r2SCAN gives tetragonal Ga5Rh (space group I4/mcm) an ωp of 3.97 eV, a vF,rms of 5.16 ×10⁵ m/s, a ρ0λ product of 17.5 ×10⁻¹⁶ Ω m², a lowest Drude plasma frequency of 3.72 eV, a Drude plasma energy (maximum over directions) of 4.42 eV and a resistivity–mean free path product along the best axis of 13.9 ×10⁻¹⁶ Ω m². r2SCAN+rVV10 predicts that monoclinic CsMnTe2 (space group C2/m) has a mean Bader effective charge QB of Cs of 0.76 e, a mean Bader effective charge QB of Mn of 0.89 e and a mean Bader effective charge QB of Te of -0.83 e.